{"formula": "GaSiO3", "sg": "I41/a", "xc": "DFT-HSE06", "calculated energy band gap [eV]": 4.39}
{"formula": "CsMnH3(10-14)", "sg": "R-3m", "xc": "DFT-r2SCAN", "surface energy per unit area [J/m2]": 0.25}
{"formula": "MgZnSe2", "sg": "Pmn21", "xc": "DFT-HSE06", "calculated smallest direct gap [eV]": 2.98}
{"formula": "grossite CaAl4O7", "xc": "DFT-HSE06", "calculated energy band gap [eV]": 5.82}
{"formula": "Cd2SnGeP4", "sg": "I-4", "xc": "HSE06 with spin-orbit coupling where it matters, over all directions", "electron band mass [m_e]": 0.11}
{"formula": "MoI3", "sg": "P63/mcm", "case": "(10-10) surface", "xc": "r2SCAN+U+rVV10", "surface energy per unit area [J/m2]": 0.12}
{"formula": "Tb2Rh6Si", "sg": "Fm-3m", "xc": "DFT-r2SCAN", "remark": "4f moments left out", "magnetic moment per atom [μ_B/atom]": 0.00}
{"formula": "CaAuIn2", "sg": "Cmcm", "xc": "DFT-r2SCAN", "modulus of rigidity [GPa]": 35, "Young's modulus E [GPa]": 88}
{"formula": "HgSb2", "sg": "P-3m1", "xc": "the Boltzmann equation for a metal (on r2SCAN's electron-phonon coupling, with PBEsol's spin-orbit correction)", "conduction-electron mean free path at 300 K calculated with r2SCAN plus any correction for spin-orbit interaction [nm]": 5.9, "phonon-limited electrical resistivity at 300 K (r2SCAN, including any spin-orbit correction) [μΩ-cm]": 38.69, "electrical resistivity of a square nanowire 8 nm wide at 300 K (r2SCAN, with any SOC correction) [μΩ-cm]": 55.2, "Drude relaxation time at 300 K (r2SCAN, with any spin-orbit correction) [fs]": 5.5, "ρ_max/ρ_min over crystal directions": 1.34, "ρ_el-ph (T = 300 K, lowest-resistivity direction) [μΩ-cm]": 32.09}
{"formula": "Ga2Te2Se", "sg": "Cc", "xc": "AMSET without the carriers' screening of phonons (r2SCAN's bands fitted to HSE06's, with spin-orbit coupling)", "relative contribution of polar optical phonons to hole scattering in the pure crystal at 600 K [%]": 94, "ratio of the maximum p-type power factor along the best axis to the worst-axis power factor at the same carrier concentration (AMSET, 600 K)": 1.5, "peak thermoelectric power factor (PF) for holes along the most favorable axis calculated with AMSET at 600 K [μW/(cm K²)]": 11.5, "AMSET electrical conductivity at 600 K for a hole concentration of 10¹⁹ cm⁻³ [S/cm]": 31, "AMSET carrier mobility at a p-type doping level of 10¹⁹ cm⁻³ and T = 600 K [cm2/V·s]": 19}
{"formula": "orthorhombic MgGeN2", "sg": "Pna21", "xc": "a fit to the RPA's screening (on r2SCAN's bands)", "inverse screening length μ [Å⁻¹]": 1.36}
{"formula": "HgTi2O5", "sg": "Cmcm", "xc": "DFT-HSE06", "V/N [Å³/atom]": 15.0}